DFT results

Task: estimate the r2SCAN meta-GGA result for SrAl2Ge2O8 [P-3].
Answer: mean high-frequency relative permittivity 2.632, orientationally averaged refractive index in the long-wavelength limit 1.622 and birefringence Δn (ne − no) 0.001

Q: What does PET-MAD-S 1.6 (machine-learned potential) give for CsK2Ac3Te6 [C2/m]?
A: The modulus of rigidity (Hill average) is 15.68 GPa, the VRH Young's modulus is 38.84 GPa, the ω_max(Γ) of the simulation cell is 116.1 1/cm, the alloy formation enthalpy from the R-3m parent compounds CsAcTe2 and KAcTe2 is 10.73 meV atom⁻¹, the Poisson's ratio (Voigt–Reuss–Hill average) is 0.239 and the polycrystalline longitudinal sound velocity is 2.910 km/s.

Task: estimate the r2SCAN meta-GGA result for HfSn3S6Se2 [C2/m].
Answer: length of lattice vector a 12.82 Å, b-axis length 7.512 Å, unit cell dimension c 7.395 Å, D_calc 5.000 g cm⁻³, average nearest-neighbour interatomic distance 2.591 Å and β (conventional cell) 124.4 °

Q: What does LDA (VWN) give for Pd6Ag2B [Fm-3m] (remark: doubtful)?
A: The density of states N(E) averaged over approximately EF ± 0.2 eV is 0.449 states/eV per atom.

Task: estimate the MACE-MPA-0 (machine-learned potential) result for Cu2PdZn3 [P4/mmm] (remark: without LO-TO splitting).
Answer: highest optical phonon frequency at Γ 181 1/cm

Q: What does r2SCAN meta-GGA give for BaYSe2F [P4/mmm] (biaxially strained by -3% in the (001) plane)?
A: The volume is 26 A^3/atom.

Task: estimate the GFN1-xTB (tight binding) result for GeSi5C2 [Pmm2] (+2.4% uniaxial strain along [100]).
Answer: energy difference ΔE with respect to the unstrained lattice 5.465 meV atom⁻¹ and σ (uniaxial, tension positive) 4.476 GPa

Q: What does DFT (PBEsol) give for Ga3B4P7 [I-4m2] (pressure: 3 GPa)?
A: The lowest zone-center optical phonon frequency (negative if imaginary) is 80.00 1/cm.